Computed values

formula  symmetry  functional  remark  mixing energy relative to Sr₃NSb and Mg₃NSb in the Pm-3m structure [meV atom⁻¹]
Mg₅SrN₂Sb₂  I4/mmm  PBE0-1/3  doubtful: it includes the strain energy of another functional's geometry  81.07